At the r2SCAN meta-GGA level, an O atom (bonded to 1 In and 2 Ga; 2.80 Å from the defect) at an O vacancy holding one H (charge +1; as H on metal; the missing O was bonded to 1 In, 1 Ga and 1 Zn; nearest metals Zn at 1.8 Å, Ga at 2.2 Å, In at 2.2 Å, Ga at 3.2 Å and Zn at 3.7 Å) in reduced-density amorphous InGaZnO4 (ρ = 4.75 g cm⁻³) (remark: such values missed their lab check; a learned potential made the glass) shows a ¹⁷O quadrupolar coupling constant C_Q of 5.18 MHz and an EFG tensor asymmetry of 0.81.